Computed values

According to r2SCAN meta-GGA, Sr2Rh4Sn3As (strontium rhodium tin arsenide) (P-4m2, tetragonal) has a N_4d(EF) of Sr in states/(eV·Sr atom) of 0.39, a N_4d(EF) of Rh in states/(eV·Rh atom) of 0.46, a N_5s(EF) of Sn in states/(eV·Sn atom) of 0.052, a N_5p(EF) of Sn in states/(eV·Sn atom) of 0.37, a N_4s(EF) of As in states/(eV·As atom) of 0.025 and a N_4p(EF) of As in states/(eV·As atom) of 0.54. At the r2SCAN meta-GGA level, BaNi3As2 (barium nickel arsenide) (C2/m, monoclinic) shows a cell volume per atom of 18.0 Å3/atom.